Computed values

1. interstitially C-doped Σ5 (310)[001] symmetric tilt GB in CsCl-type NiAl, number of solute atoms per unit GB area = 1.29 nm⁻²: r2SCAN meta-GGA nearest-neighbor C-Ni distance (shortest) 2.05 Å, nearest-neighbor C-Al distance (shortest) 2.21 Å, segregation-induced normal expansion of the grain boundary, relative to the undecorated boundary 0.04 Å